We ran HSE06 on hexagonal lanthanum copper germanide LaCuGe (P-6m2) (biaxial ε_∥ = +0.75%, (0001) plane) and found that its N(E) within ~0.2 eV of E_F is 0.408 states/eV per atom, its mean Fermi velocity ⟨v_F⟩ is 2.818 10⁵ m/s, its ΔE vs. the undeformed cell is 1.360 meV per atom and its mean biaxial stress (tension positive) is 1.403 GPa.

When LiNbO3-type TiMnO3 (biaxial ε_∥ = -2.4%, (0001) plane) is calculated with r²SCAN, the strain component in the direction normal to (0001) is 2.389 %.

We ran rev-vdW-DF2 on Bi2Se3 (P-3m1) and found that its hole effective mass (harmonic mean over directions) is 0.282 m₀, its shear modulus (VRH average) is 14.22 GPa, its modulus of elasticity (Hill average) is 37.04 GPa, its C11 is 70.24 GPa and its C12 is 25.26 GPa. Experimentally, Bi2Se3 (R-3m) has a hole mass of 0.12 m_e and a Young's modulus of 70 GPa (film, on c-plane sapphire, approximate, Berkovich nanoindentation).

When orthorhombic Sc3SiS2 (Immm) (biaxial ε_∥ = -1%, (001) plane) is calculated with HSE06, the calculated band-gap energy is 0.0 eV.

When cubic barium copper titanium hydride BaCuTiH6 (F-43m) (+0.5% axial strain in the [111] direction) is calculated with PBEsol (remark: doubtful: the cells may differ in a second way, such as a distortion that only some of them made, so their differences needn't come from the stated change), the net magnetic moment μ is 0.1 μB per atom.

We ran LDA on orthorhombic C3Si (Pmma) (biaxial ε_∥ = +4.5%, (001) plane) and found that its ΔE vs. the undeformed cell is 58.24 meV per atom and its mean biaxial stress (tension positive) is 24.34 GPa.

We ran PBEsol on tetragonal hafnium zirconium oxide HfZr3O8 (I-42m) (biaxial ε_∥ = +1.5%, (100) plane) and found that its cell volume per atom is 11 Å³/atom.

When trigonal sodium strontium rhodium fluoride NaSrRhF6 (P312) is calculated with HSE06, the cell volume per atom is 15 Å³/atom.

When rhombohedral Ge7S5SeTe (R3m) is calculated with PBEsol (remark: doubtful: it relaxed to a cell whose proportions differ from the given one's by over 8%), the cell volume per atom is 21 Å³/atom.

When monoclinic platinum bismuth antimonide Pt16BiSb (C2/m) is calculated with r²SCAN, the N(E) within ~0.4 eV of E_F is 0.939 states/eV per atom, the shear modulus (VRH average) is 42.93 GPa, the modulus of elasticity (Hill average) is 121.3 GPa, the Hill-averaged Poisson ratio is 0.413, the longitudinal sound speed in the polycrystalline material is 3.814 km s⁻¹ and the polycrystalline transverse sound velocity is 1.470 km s⁻¹.

When tetragonal intermetallic CoNi5Al (I4mm) is calculated with r²SCAN, the calculated band-gap energy is 0.0 eV.

We ran r²SCAN on hexagonal intermetallic PuNi5 (P6/mmm) (biaxial ε_∥ = +0.5%, (0001) plane) (remark: doubtful) and found that its ΔE vs. the undeformed cell is 0.539 meV per atom and its mean biaxial stress (tension positive) is 1.478 GPa.

We ran B3LYP on monoclinic SrBiO3 (under +2.25% shear between [100] and [010]) and found that its calculated minimum vertical band gap is 2.635 eV.

We ran revTPSS on tetragonal magnesium cadmium zinc telluride Mg2CdZn2Te5 (I-4m2) and found that its calculated minimum vertical band gap is 1.562 eV.

We ran PBEsol on triclinic manganese zinc tungsten oxide MnZn2WO6 (P1) (120° magnetic spiral) and found that its net magnetic moment μ is 0.0 μB per atom.

When trigonal Pt5SSe8Te (P3m1) (biaxial ε_∥ = +0.75%, (0001) plane) is calculated with vdW-DF2, the N(E) within ~0.4 eV of E_F is 0.276 states/eV per atom.